Calculated properties

Within r²SCAN, La5Ag2C2 (Pbam) is found to have a lanthanum 5d density of states at the Fermi energy per eV per lanthanum atom of 0.88, a lanthanum 4f density of states at the Fermi energy per eV per lanthanum atom of 0.098, a silver 4d density of states at the Fermi energy per eV per silver atom of 0.043 and a carbon 2p density of states at the Fermi energy per eV per carbon atom of 0.28.

Sc5Zn24 (I-43m) was studied in r²SCAN, where its scandium 3d density of states at the Fermi energy per eV per scandium atom equals 0.86 and its zinc 3d density of states at the Fermi energy per eV per zinc atom equals 0.007.

Ba2Ag5In5 (Pmmm) was studied in r²SCAN, where its barium 5d density of states at the Fermi energy per eV per barium atom equals 0.79, its silver 4d density of states at the Fermi energy per eV per silver atom equals 0.048, its indium 5s density of states at the Fermi energy per eV per indium atom equals 0.077 and its indium 5p density of states at the Fermi energy per eV per indium atom equals 0.47.

Within r²SCAN+rVV10, Tl3Pu2O7 (Cmmm) is found to have a thallium 6s density of states at the Fermi energy per eV per thallium atom of 0.005, a thallium 6p density of states at the Fermi energy per eV per thallium atom of 0.007, a plutonium 6d density of states at the Fermi energy per eV per plutonium atom of 0.028, a plutonium 5f density of states at the Fermi energy per eV per plutonium atom of 1.21 and an oxygen 2p density of states at the Fermi energy per eV per oxygen atom of 0.14.